Calculated properties

We ran ωB97M-V/SMD//B3LYP-D4 on the first transition state in the aqueous cleavage of the Si-N bond of Si(OSiH3)3-NHSiH3 (a cluster model of silicon oxynitride) by HF with H3PO4 (3 further explicit waters, etchant at 1 mol/L, its parts already together, associative path; at this point: Si-F forms and 2 H transfers) and found that its Si-N Wiberg bond order (bond to the leaving group) is 0.53, its intrinsic atomic orbital charge on the central Si is 1.89 e, its intrinsic atomic orbital charge on the leaving N is -0.96 e and its Si-F Wiberg bond order (forming bond) is 0.14.
When transition state 1 of the aqueous Si(OH)₃-NHSiH₃ + H₃PO₄ reaction (Si-N cleavage, silicon nitride cluster model) (1 further explicit water, etchant at 1 mol/L, associative path; at this point: Si-O forms) is calculated with ωB97M-V/SMD//B3LYP-D4, the Si-N Wiberg bond order (bond to the leaving group) is 0.54, the intrinsic atomic orbital charge on the central Si is 1.90 e, the intrinsic atomic orbital charge on the leaving N is -0.94 e and the Si-O Wiberg bond order (forming bond) is 0.10.
When the first transition state in the aqueous cleavage of the Si-N bond of Si(OH)3-N(SiH3)2 (a cluster model of silicon nitride) by water (helped by acetic acid) (3 further explicit waters, etchant at 1 mol/L, associative path; at this point: Si-O forms) is calculated with ωB97M-V/SMD//B3LYP-D4, the Si-N Wiberg bond order (bond to the leaving group) is 0.50, the intrinsic atomic orbital charge on the central Si is 1.86 e, the intrinsic atomic orbital charge on the leaving N is -1.11 e and the Si-O Wiberg bond order (forming bond) is 0.20.
When the third intermediate in the aqueous cleavage of the Si-N bond of Si(NHSiH3)(OH)2-NHSiH3 (a cluster model of silicon nitride) by HF with H3O⁺ (3 further explicit waters, etchant at 1 mol/L, its parts already together, associative path; at this point: adduct) is calculated with ωB97M-V/SMD//B3LYP-D4, the Si-N Wiberg bond order (bond to the leaving group) is 0.45, the intrinsic atomic orbital charge on the central Si is 1.88 e, the intrinsic atomic orbital charge on the leaving N is -0.93 e and the Si-F Wiberg bond order (new bond) is 0.58.
When the second TS of Si-N bond breaking in the Si₃N₄ model cluster SiH(OH)₂-NHSiH₃ by OH⁻ together with N(CH₃)₄⁺ in aqueous solution (3 further explicit waters, etchant at 1 mol/L, its parts already together, associative path; at this point: Si-N breaks and 2 H transfers) is calculated with ωB97M-V/SMD//B3LYP-D4, the Si-N Wiberg bond order (bond to the leaving group) is 0.46, the intrinsic atomic orbital charge on the central Si is 1.59 e and the intrinsic atomic orbital charge on the leaving N is -1.07 e.
When the second transition structure along the aqueous reaction pathway for water-induced Si–N scission in SiCN modeled as a SiF₃-NHSi(CH₃)₃ cluster (3 further explicit waters, in pure water, associative path; at this point: H transfer) is calculated with ωB97M-V/SMD//B3LYP-D4, the Si-N Wiberg bond order (bond to the leaving group) is 0.76, the intrinsic atomic orbital charge on the central Si is 1.96 e and the intrinsic atomic orbital charge on the leaving N is -1.17 e.
We ran ωB97M-V/SMD//B3LYP-D4 on the first transition state in the aqueous cleavage of the Si-N bond of Si(CH3)(OH)2-NHSiH3 (a cluster model of SiCN) by two HF (3 further explicit waters, etchant at 1 mol/L, its parts already together, associative path; at this point: Si-F forms) and found that its Si-N Wiberg bond order (bond to the leaving group) is 0.53, its intrinsic atomic orbital charge on the central Si is 1.78 e, its intrinsic atomic orbital charge on the leaving N is -0.95 e and its Si-F Wiberg bond order (forming bond) is 0.15.
When transition state 1 of the aqueous Si(NH₂)₃-NH₂ + H₃PO₄ reaction (Si-N cleavage, silicon nitride cluster model) (2 further explicit waters, etchant at 1 mol/L, associative path; at this point: Si-O forms and H transfer) is calculated with ωB97M-V/SMD//B3LYP-D4, the Si-N Wiberg bond order (bond to the leaving group) is 0.53, the intrinsic atomic orbital charge on the central Si is 1.77 e, the intrinsic atomic orbital charge on the leaving N is -0.78 e and the Si-O Wiberg bond order (forming bond) is 0.07.